DFT results

an Ga atom dissolved interstitially in amorphous Si4O5N2 (Fermi level at mid-gap) was studied in DD-PBE0 on r2SCAN geometries (remark: not checked against measurements; a learned potential made the glass; the cell was lower at charge 0, which isn't counted), where its energetically favoured charge state equals 1 e.
Boron replacing silicon at the carbon-core 90° Shockley partial basal dislocation in SiC (space group P63mc, no. 186) (4H polytype, Burgers vector 1/3⟨1-100⟩, line along ⟨11-20⟩, glide plane (0001), core structure: glide set, with the double-period reconstruction, one defect per 12.3 Å of line) was studied in HSE06 on r2SCAN geometries (remark: not checked against measurements), where its lowest-formation-energy charge state in the dislocation core, EF at midgap equals -1 e, its equilibrium charge state q in the bulk for EF = E_VBM + Eg/2 equals -1 e, its charge transition level ε(+1/0) at the dislocation core, relative to the bulk VBM equals 0.97 eV, its charge transition level ε(0/-1) at the dislocation core, relative to the bulk VBM equals 1.26 eV and its (0/-1) transition level above the bulk valence band maximum for the defect in bulk material equals 0.15 eV.